Within PBEsol on HSE06 geometries, Ga on Zr's site next to a vacancy of O in monoclinic ZrO2 (space group P21/c) (charge 0, spin 1/2, on the O site with 3 Zr at a mean 2.09 Å, about C1 symmetry, nucleus: O with 3 Zr at 2.06 to 2.17 Å, 4.58 Å from the atom with the most spin) (remark: this charge is never the stable one) is found to have an isotropic ¹⁷O hyperfine coupling a of -10.5 MHz, an axial ¹⁷O hyperfine coupling b (A∥ = a + 2b) of -4.73 MHz, a quadrupole coupling eQVzz/h of ¹⁷O of 1.50 MHz and a net spin on the atom (in its Voronoi cell) of 0.056 electrons. Within r2SCAN on HSE06 geometries, Sc on Al's site in α-Al2O3 (space group R-3c) (charge -1, spin 1/2, about C1 symmetry, nucleus: O with 3 Al at 1.81 to 1.95 Å and 1 Sc at 2.19 Å, 2.19 Å from the atom with the most spin, the 3rd highest in isotropic coupling's size of 3 such) (remark: in a test radical the isotropic part was over 25% off the all-electron value) is found to have an isotropic ¹⁷O hyperfine coupling a of -13.5 MHz and an axial ¹⁷O hyperfine coupling b (A∥ = a + 2b) of -1.31 MHz. Within HSE06, the complex formed by S substituting for O and Sn substituting for Hf (S_{O}–Sn_{Hf}) in baddeleyite-type HfO₂ (charge -1, spin 1/2, on the O site with 3 Hf at a mean 2.08 Å, about C1 symmetry, nucleus: O with 3 Hf at 2.07 to 2.12 Å, 5.01 Å from the atom with the most spin) (remark: this charge is never the stable one) is found to have an isotropic ¹⁷O hyperfine coupling a of -11.4 MHz, an axial ¹⁷O hyperfine coupling b (A∥ = a + 2b) of -3.50 MHz, a net spin on the atom (in its Voronoi cell) of 0.026 electrons, a net s spin on the atom (in its PAW sphere) of 0.001 electrons and a net p spin on the atom (in its PAW sphere) of 0.016 electrons. Within DD-PBE0 on HSE06 geometries, Ga on Hf's site next to Ga on Hf's site in HfZrO4 (space group Pc) (polar orthorhombic phase, Hf and Zr in alternate (001) planes, charge -1, spin 1/2, about C1 symmetry, nucleus: O with 1 Hf at 2.04 Å, 1 Ga at 2.16 Å, 1 Zr at 2.16 Å and 1 O at 2.27 Å, 2.27 Å from the atom with the most spin) (remark: this charge is never the stable one) is found to have an isotropic ¹⁷O hyperfine coupling a of -62.7 MHz, an axial ¹⁷O hyperfine coupling b (A∥ = a + 2b) of -44.2 MHz, a quadrupole coupling eQVzz/h of ¹⁷O of -3.56 MHz and a net spin on the atom (in its Voronoi cell) of 0.268 electrons.